compound, space group, theory, heat of formation [eV per atom]
Y8IrPd2, C2/m, DFT-r2SCAN, -0.51
C18F16, P-1, r2SCAN+rVV10, -0.86